{"compound": "GaPtRh₃", "space_group": "C2/c", "method": "r2SCAN", "R(450 nm) [%]": 66, "R(550 nm) [%]": 71, "R(633 nm) [%]": 72, "R(650 nm) [%]": 72}
{"compound": "hafnium monosulfide (HfS)", "space_group": "P6₃/mmc", "method": "r2SCAN", "Fermi-level DOS projected onto Hf 5d orbitals (per eV per Hf atom)": 0.56, "Fermi-level DOS projected onto S 3p orbitals (per eV per S atom)": 0.042}
{"compound": "Y3ScC2S2", "space_group": "P3m1", "method": "HSE06", "calculated lowest direct bandgap [eV]": 1.03, "calculated E_gap with SO coupling [eV]": 0.61}
{"compound": "Mg5Ag4Ga", "space_group": "P4/mmm", "method": "r2SCAN", "electric field gradient V_zz at Ga [×10²¹ V/m²]": -1.43, "η_Q(Ga)": 0.00, "Ga quadrupolar coupling constant C_Q (absolute value) [MHz]": 5.93, "max. NQR freq. (Ga) [MHz]": 2.96}
{"compound": "RhPdGeO₆", "space_group": "P4₂nm", "method": "r2SCAN", "magnetic Curie temperature [K]": 44, "mean-field ordering temperature [K]": 57, "Curie-Weiss temperature θ_CW [K]": 57, "energy span of the magnon dispersion [meV]": 57, "spin-wave stiffness coefficient [meV Å²]": 129, "exchange stiffness coefficient [pJ/m]": 0.57}
{"compound": "paulmooreite (Pb₂As₂O₅)", "method": "r2SCAN", "hole effective mass at 3° from the a axis [m_e]": 1.7, "effective hole mass parallel to b [m_e]": 2.6, "m_h at 3° to the (001) plane normal [m_e]": 24}
{"compound": "AlFeLa", "space_group": "C2/m", "method": "r2SCAN", "electric field gradient V_zz at Al [×10²¹ V/m²]": 2.29, "η_Q(Al)": 0.42, "Al quadrupolar coupling constant C_Q (absolute value) [MHz]": 8.11, "max. NQR freq. (Al) [MHz]": 2.35}
{"compound": "RhNiNa₂F₈", "space_group": "Cmmm", "method": "r2SCAN+U", "average volume per atom [Å³ per atom]": 13.1}
{"compound": "OsTlO₄", "space_group": "I4₁/a", "method": "r2SCAN", "n(Tl 6s) per atom summed over filled states": 1.9, "E_F-referenced center of mass of the occupied Tl 6s partial DOS [eV]": -4.28, "n(Tl 6p) per atom summed over filled states": 0.5, "E_F-referenced center of mass of the occupied Tl 6p partial DOS [eV]": -5.87, "n(Os 5d) per atom summed over filled states": 4.9, "E_F-referenced center of mass of the occupied Os 5d partial DOS [eV]": -7.55}
{"compound": "MnCuBr₆", "space_group": "C2/m", "method": "r2SCAN+U+rVV10", "formation enthalpy [eV per atom]": -0.51}
{"compound": "RuAgCs₂Cl₆", "space_group": "Fm-3m", "method": "r2SCAN+rVV10", "minimum Ru–Cl interatomic distance [angstrom]": 2.39, "minimum Ag–Cl interatomic distance [angstrom]": 2.68, "minimum Cs–Cl interatomic distance [angstrom]": 3.59}
{"compound": "Rh₂TaZr", "space_group": "Amm2", "method": "r2SCAN", "unscreened Drude plasma energy [eV]": 4.09, "smallest eigenvalue of the unscreened plasma frequency tensor [eV]": 2.93, "lowest volume plasmon energy E_p [eV]": 12.94, "solar absorptance of an opaque sample [%]": 43, "fraction of daylight transmitted by a 10-nm-thick film [%]": 19, "width of the photon-energy range with hyperbolic dispersion [eV]": 0.00}
{"compound": "CaCsI₂Br", "space_group": "P4/mmm", "method": "r2SCAN+rVV10 shifted to the HSE06 gap", "optical absorption edge at 1 μm⁻¹ (direct transitions only) [eV]": 5.24, "calculated absorption threshold measured from the band-gap energy [eV]": 0.33, "optical absorption edge at 10 μm⁻¹ (direct transitions only) [eV]": 5.61, "coefficient of direct absorption for 589 nm light [per μm]": 0.00, "ideal PCE at 0.5 μm absorber thickness (direct transitions only) [%]": 0.0}
{"compound": "Bi₂NdO₄I", "space_group": "P4/mmm", "method": "r2SCAN shifted to the HSE06 gap", "RI at 589 nm (polarization ⊥ c)": 2.65, "refractive index along the c axis at 589 nm": 2.47}
{"compound": "rhombohedral europium oxide fluoride", "method": "r2SCAN", "minimum Eu–O interatomic distance [angstrom]": 2.31, "minimum Eu–F interatomic distance [angstrom]": 2.47}
{"compound": "C₁₄H₁₀FNOS", "space_group": "P-1", "method": "r2SCAN+rVV10 shifted to the HSE06 gap", "refractive index n (λ → ∞)": 1.95, "ε_∞": 3.79, "n(589 nm)": 2.06, "static electronic birefringence": 0.732, "birefringence value (Δn) at λ = 589 nm": 0.934, "optical absorption edge at 1 μm⁻¹ (direct transitions only) [eV]": 3.36}
{"compound": "Mg5Au2", "space_group": "Ibam", "method": "r2SCAN", "CIELAB lightness L*": 90, "a*": -2, "yellowness (b*)": 0.00, "CIE 1976 a,b chroma": 2}
{"compound": "HgNa₂Cs₃F₉", "space_group": "P-3m1", "method": "r2SCAN", "electric field gradient V_zz at Na [×10²¹ V/m²]": 0.28, "η_Q(Na)": 0.00, "Na quadrupolar coupling constant C_Q (absolute value) [MHz]": 0.700, "max. NQR freq. (Na) [MHz]": 0.350}
{"compound": "YPd6Sb", "space_group": "P4/mmm", "method": "r2SCAN", "remark": "metallic, and in good metals electrons carry most of the heat", "Wiedemann–Franz estimate of the electron thermal conductivity in PBEsol at room temperature [W m-1 K-1]": 21, "bulk modulus divided by modulus of rigidity": 3.54, "compressional wave velocity [km s⁻¹]": 4.40, "transverse wave speed c_T [km s⁻¹]": 2.00, "average speed of sound [km s⁻¹]": 2.25, "Debye temp. [K]": 262, "κ_min [W m-1 K-1]": 0.72}
{"compound": "Ni₄CaB", "space_group": "P6/mmm", "method": "r2SCAN", "Im ε_inter at ħω = 0.5 eV": 77, "Im ε_inter at ħω = 0.75 eV": 48, "Im ε_inter at ħω = 1 eV": 42, "Im ε_inter at ħω = 1.25 eV": 29, "Im ε_inter at ħω = 1.5 eV": 26, "Im ε_inter at ħω = 2 eV": 18}
{"compound": "NiSiSe₃", "space_group": "C2/m", "method": "r2SCAN+rVV10", "average Bader volume per Ni atom [Å3]": 14.1, "average Bader volume per Si atom [Å3]": 8.6, "average Bader volume per Se atom [Å3]": 30.3}
{"compound": "ZnLa₃N", "space_group": "Pnma", "method": "r2SCAN+rVV10", "width of the photon-energy range with hyperbolic dispersion [eV]": 0.00, "average interband ε₂ between 800 and 2500 nm": 34}
{"compound": "La2Au4Zn3Al", "space_group": "P-4m2", "method": "r2SCAN", "average volume per atom [Å³ per atom]": 20.7}
{"compound": "ZnRhCoV", "space_group": "P4mm", "method": "r2SCAN", "bulk resistivity times mean free path along the axis where the product is largest [×10⁻¹⁶ Ω m²]": 20.0}